{"formula": "ZnMnSi2O6", "sg": "C2/c, #15", "case": "for T = 600 K", "xc": "r2SCAN+U", "median phonon MFP for thermal transport [nm]": 8.1, "median v_g of heat-carrying phonons [km s⁻¹]": 3.2, "median heat-carrier lifetime [ps]": 2.4}
{"formula": "Sr3Lu4O9", "sg": "R3, #146", "case": "for T = 600 K", "xc": "DFT (r2SCAN)", "median phonon MFP for thermal transport [nm]": 36, "median v_g of heat-carrying phonons [km s⁻¹]": 2.6, "median heat-carrier lifetime [ps]": 8.9}
{"formula": "CsHf2(PO4)3", "sg": "R-3c", "case": "at 300 K", "xc": "DFT (r2SCAN)", "median phonon MFP for thermal transport [nm]": 16, "median v_g of heat-carrying phonons [km s⁻¹]": 2.6, "median heat-carrier lifetime [ps]": 6.2}
{"formula": "SrCu2GeS4", "sg": "P3221, #154", "case": "for T = 300 K", "xc": "DFT (r2SCAN)", "median phonon MFP for thermal transport [nm]": 51, "median v_g of heat-carrying phonons [km s⁻¹]": 2.5, "median heat-carrier lifetime [ps]": 14}
{"formula": "MgSn(AsO4)2", "sg": "C2/m, #12", "case": "for T = 600 K", "xc": "DFT (r2SCAN)", "median phonon MFP for thermal transport [nm]": 14, "median v_g of heat-carrying phonons [km s⁻¹]": 2.9, "median heat-carrier lifetime [ps]": 4.7}
{"formula": "CoGe", "sg": "Pnma", "case": "at 300 K", "xc": "DFT (r2SCAN)", "median phonon MFP for thermal transport [nm]": 30, "median v_g of heat-carrying phonons [km s⁻¹]": 2.9, "median heat-carrier lifetime [ps]": 9.4}
{"formula": "211 MAX phase Ti2AlC", "case": "for T = 600 K", "xc": "DFT (r2SCAN)", "median phonon MFP for thermal transport [nm]": 21, "median v_g of heat-carrying phonons [km s⁻¹]": 3.6, "median heat-carrier lifetime [ps]": 5.6}
{"formula": "Zr2N2S", "sg": "P-3m1", "case": "at 300 K", "xc": "DFT (r2SCAN)", "median phonon MFP for thermal transport [nm]": 28, "median v_g of heat-carrying phonons [km s⁻¹]": 3.3, "median heat-carrier lifetime [ps]": 9.0}
{"formula": "In2TeS2", "sg": "I41md, #109", "case": "for T = 600 K", "xc": "r2SCAN+rVV10", "median phonon MFP for thermal transport [nm]": 20, "median v_g of heat-carrying phonons [km s⁻¹]": 1.4, "median heat-carrier lifetime [ps]": 14}
{"formula": "Bi2CoRuO8", "sg": "Cmmm, #65", "case": "for T = 600 K", "xc": "r2SCAN+U", "median phonon MFP for thermal transport [nm]": 19, "median v_g of heat-carrying phonons [km s⁻¹]": 2.9, "median heat-carrier lifetime [ps]": 5.6}
{"formula": "LaSF", "sg": "P4/nmm, #129", "case": "for T = 300 K", "xc": "DFT (r2SCAN)", "median phonon MFP for thermal transport [nm]": 20, "median v_g of heat-carrying phonons [km s⁻¹]": 2.6, "median heat-carrier lifetime [ps]": 6.9}
{"formula": "Na3BO3", "sg": "P21/c, #14", "case": "for T = 300 K", "xc": "DFT (r2SCAN)", "median phonon MFP for thermal transport [nm]": 6.5, "median v_g of heat-carrying phonons [km s⁻¹]": 2.8, "median heat-carrier lifetime [ps]": 2.5}